Relaxed structures from a DFT study of a free-standing 0.7 nm thick (110) film of Nb (Im-3m); 3 atomic layers, with 6.4 F atoms/nm² adsorbed in an ordered layer on the top face

They can include metastable forms, forms that only their symmetry keeps from distorting, and reference structures, such as a clean host or a free molecule. Many lattices were held, and may come from another functional.

A film (1 F and 6 Nb atoms), relaxed in PBEsol:
7
Lattice="1.9167 2.7106 0 -3.8334 2.7107 0 0 0 19.7" pbc="T T F"
Nb -0.948 2.72 7.543
Nb -3.822 2.718 7.566
Nb -1.909 1.356 9.769
Nb -2.868 4.066 9.78
Nb -0.955 2.707 11.918
Nb -3.827 2.706 12.222
F -0.013 0.041 14.132

A film (1 F and 6 Nb atoms), relaxed in PBEsol:
7
Lattice="1.9167 2.7106 0 -3.8334 2.7106 0 0 0 19.7" pbc="T T F"
Nb -3.653 2.662 7.647
Nb -0.811 2.685 7.625
Nb -1.76 1.327 9.871
Nb -2.706 4.029 9.866
Nb -3.65 2.669 12.076
Nb -0.844 2.716 12.172
F -1.158 0.902 13.537

A film (1 F and 6 Nb atoms), relaxed in r2SCAN:
7
Lattice="1.9167 2.7107 0 -3.8334 2.7106 0 0 0 19.7" pbc="T T F"
Nb -0.922 2.674 7.513
Nb -1.845 5.36 7.483
Nb -2.815 4.013 9.771
Nb 0.048 4.021 9.773
Nb -0.925 2.676 12.026
Nb -1.824 5.344 12.121
F 0.42 1.725 13.509
